Simulation summary

MACE-MPA-0 (machine-learned potential) run on CoCu2In (space group P4/mmm) (remark: without LO-TO splitting) finished: highest-frequency Γ mode without LO–TO splitting = 209 cm^-1
r²SCAN run on TiTaZn4 (space group P4/mmm), on the lattice of TiVZn4 finished: average DOS within approximately ±0.2 eV of the Fermi level = 0.427 states/eV per atom, direction-averaged ωp = 5.479 eV, ħω_p,ab = 6.061 eV, ωp ∥ c = 4.073 eV, ⟨ρλ⟩ (orientational average) = 11.04 10⁻¹⁶ Ω m², basal-plane resistivity scaling figure of merit (ρ0λ) = 8.934 10⁻¹⁶ Ω m²